{"compound": "As1 Co2 Mg1 P1", "space_group": "Cm, monoclinic", "method": "TM", "DOS near E_F (about ±0.4 eV) [states/eV per atom]": 0.546}
{"compound": "Hf2 O8 Ti1 V1", "space_group": "Pmm2, orthorhombic", "system": "at 3 GPa", "method": "DFT-PBEsol", "DOS near E_F (about ±0.4 eV) [states/eV per atom]": 0.241, "spin polarization near the Fermi level [%]": 80.39, "maximum local spin moment [μB]": 0.875}
{"compound": "Al1 As2 Ga1 In6 N6", "space_group": "Cm, monoclinic", "method": "DFT-PBEsol", "DOS near E_F (about ±0.4 eV) [states/eV per atom]": 0.105}
{"compound": "Bi2 Cu1 S4", "space_group": "C2/m, monoclinic", "method": "optB88-vdW", "DOS near E_F (about ±0.4 eV) [states/eV per atom]": 0.466}
{"compound": "Ga3Al3N4P2", "space_group": "P3m1", "system": "-4.5% uniaxial strain along [11-20]", "method": "DFT (LDA)", "DOS near E_F (about ±0.4 eV) [states/eV per atom]": 0.096}
{"compound": "Ni3PtPd3Al", "space_group": "C2/c", "method": "DFT-PBEsol", "DOS near E_F (about ±0.4 eV) [states/eV per atom]": 1.141, "spin polarization near the Fermi level [%]": -29.85, "maximum local spin moment [μB]": 0.496}
{"compound": "Al1 C1 Ru1", "space_group": "P2₁/m, monoclinic", "method": "mBEEF", "DOS near E_F (about ±0.4 eV) [states/eV per atom]": 0.316}
{"compound": "Hf4Pt4Zn3Cd", "space_group": "P-1", "system": "+1.2% biaxial strain in the (010) plane", "method": "DFT-PBEsol", "DOS near E_F (about ±0.4 eV) [states/eV per atom]": 0.436, "energy relative to the unstrained structure [meV/atom]": 4.223, "direction-averaged in-plane stress σ_ip (positive for tension) [GPa]": 3.303}
{"compound": "Ge4 Hf1 V6 Zr1", "space_group": "Amm2, orthorhombic", "system": "-2.4% biaxial strain in the (001) plane", "method": "DFT-r2SCAN", "remark": "doubtful: the average over energy may be far from the value at the Fermi level itself, and can even change the other way", "DOS near E_F (about ±0.4 eV) [states/eV per atom]": 0.460}
{"compound": "Hf4Mn2Fe3Co3", "space_group": "C2/m", "method": "DFT-HSE06", "DOS near E_F (about ±0.4 eV) [states/eV per atom]": 0.329, "spin polarization near the Fermi level [%]": 14.76, "maximum local spin moment [μB]": 3.212}
{"compound": "CrPt2Al", "space_group": "P4/mmm", "system": "on the lattice of CrPt2Ga", "method": "DFT-r2SCAN", "DOS near E_F (about ±0.4 eV) [states/eV per atom]": 0.331, "Voigt–Reuss–Hill shear modulus [GPa]": 91.28, "polycrystalline Young's modulus (Hill) [GPa]": 235.6, "maximum local spin moment [μB]": 3.576, "Voigt-Reuss-Hill Poisson ratio ν_VRH": 0.290, "speed of sound (longitudinal, polycrystalline) [km s⁻¹]": 4.843}
{"compound": "As4 Ni4 Y3", "space_group": "Immm, orthorhombic", "method": "DFT-HSE06", "DOS near E_F (about ±0.4 eV) [states/eV per atom]": 0.327}
{"compound": "ordered Zr₀.₅Ti₀.₅Si₂", "space_group": "P-1, triclinic", "system": "+3% shear strain between [100] and [010]", "method": "DFT-r2SCAN", "DOS near E_F (about ±0.4 eV) [states/eV per atom]": 0.290, "energy relative to the unstrained structure [meV/atom]": 4.429, "σ_shear [GPa]": 2.958}
{"compound": "Au2 Sn1 Sr1 Zn1", "space_group": "F222, orthorhombic", "system": "I-4m2 order", "method": "DFT-PBEsol", "DOS near E_F (about ±0.4 eV) [states/eV per atom]": 0.459}
{"compound": "SrRu2GeAs", "space_group": "Fmm2", "system": "Fmm2 order", "method": "rSCAN", "DOS near E_F (about ±0.4 eV) [states/eV per atom]": 0.451}
{"compound": "Pt10InPb", "space_group": "Pmmm", "method": "BEEF-vdW", "DOS near E_F (about ±0.4 eV) [states/eV per atom]": 0.918}
{"compound": "Al7 Cu6 Pd1", "space_group": "P2/m, monoclinic", "method": "vdW-DF", "DOS near E_F (about ±0.4 eV) [states/eV per atom]": 0.235}
{"compound": "In2GaSb3", "space_group": "C2/m", "method": "DFT-PBEsol", "DOS near E_F (about ±0.4 eV) [states/eV per atom]": 0.381}
{"compound": "Ge6 Hf1 Ni6", "space_group": "P6/mmm, hexagonal", "system": "+1.5% biaxial strain in the (0001) plane, other dimensions held", "method": "DFT-r2SCAN", "DOS near E_F (about ±0.4 eV) [states/eV per atom]": 0.559, "energy relative to the unstrained structure [meV/atom]": 6.381, "direction-averaged in-plane stress σ_ip (positive for tension) [GPa]": 4.961}
{"compound": "Hf2 Ir3 Ru3 Sc3 Zr1", "space_group": "Imm2, orthorhombic", "method": "DFT-HSE06", "DOS near E_F (about ±0.4 eV) [states/eV per atom]": 0.176}
{"compound": "Nb1 Pd1 Si1", "space_group": "Pnma, orthorhombic", "system": "-1.2% biaxial strain in the (010) plane", "method": "optB88-vdW", "remark": "doubtful: the average over energy may be far from the value at the Fermi level itself, and can even change the other way", "DOS near E_F (about ±0.4 eV) [states/eV per atom]": 0.575}
{"compound": "Co1 Ni5 S8", "space_group": "F-43m, cubic", "system": "+2.4% uniaxial strain along [110], other dimensions held", "method": "optPBE-vdW", "DOS near E_F (about ±0.4 eV) [states/eV per atom]": 0.613}
{"compound": "S2 Sb1 Sc4", "space_group": "Cmcm, orthorhombic", "system": "-4.5% biaxial strain in the (001) plane, other dimensions held", "method": "DFT-PBEsol", "DOS near E_F (about ±0.4 eV) [states/eV per atom]": 0.538, "energy relative to the unstrained structure [meV/atom]": 57.81, "direction-averaged in-plane stress σ_ip (positive for tension) [GPa]": -11.51}
{"compound": "BaAlAsPO8", "space_group": "P3m1", "system": "+5.4% shear strain between [1-100] and [0001]", "method": "r2SCAN+D4", "DOS near E_F (about ±0.4 eV) [states/eV per atom]": 0.511}
{"compound": "AsSe", "space_group": "Cmc21", "system": "at 4.5 GPa", "method": "DFT (LDA)", "DOS near E_F (about ±0.4 eV) [states/eV per atom]": 0.374}
{"compound": "Au3 C6 K1 N6 Pd1", "space_group": "P312, trigonal", "method": "DFT-r2SCAN", "remark": "doubtful: a missing or small moment may come from starting with too little spin, or none", "DOS near E_F (about ±0.4 eV) [states/eV per atom]": 0.329}
{"compound": "SrCaPdNiAs4", "space_group": "P1", "system": "-0.5% uniaxial strain along [100]", "method": "DFT-r2SCAN", "DOS near E_F (about ±0.4 eV) [states/eV per atom]": 0.366, "energy relative to the unstrained structure [meV/atom]": 0.113, "longitudinal stress in uniaxial tension (+) or compression (−) [GPa]": -0.311}
{"compound": "GaBi5", "space_group": "C2/c", "system": "at 6 GPa", "method": "rev-vdW-DF2", "DOS near E_F (about ±0.4 eV) [states/eV per atom]": 0.524}
{"compound": "Fe2 N1 S3", "space_group": "C2/m, monoclinic", "system": "C2/m order with 0% unlike pairs", "method": "BEEF-vdW", "DOS near E_F (about ±0.4 eV) [states/eV per atom]": 0.460, "spin polarization near the Fermi level [%]": -57.33, "maximum local spin moment [μB]": 1.451}
{"compound": "Al1 Ir1 Li1 Nb1", "space_group": "P-42m, tetragonal", "method": "DFT-PBEsol", "DOS near E_F (about ±0.4 eV) [states/eV per atom]": 0.255, "Voigt–Reuss–Hill shear modulus [GPa]": 87.12, "polycrystalline Young's modulus (Hill) [GPa]": 223.0, "highest zone-center phonon frequency of the computed cell [cm⁻¹]": 474.7, "configurational energy (F-43m ordering taken as zero) [meV/atom]": 130.8, "Voigt-Reuss-Hill Poisson ratio ν_VRH": 0.280}
{"compound": "Hf2RuAl3", "space_group": "P63/mmc", "system": "+2.4% uniaxial strain along [11-20]", "method": "rMS-RPBEl", "DOS near E_F (about ±0.4 eV) [states/eV per atom]": 0.742}
{"compound": "Cr1 Se4 Zn3", "space_group": "P-43m, cubic", "system": "spins alternating (001) planes", "method": "DFT-PBEsol", "DOS near E_F (about ±0.4 eV) [states/eV per atom]": 0.553, "maximum local spin moment [μB]": 3.117, "energy relative to the FM-initialized state [meV per Cr atom]": 47.48}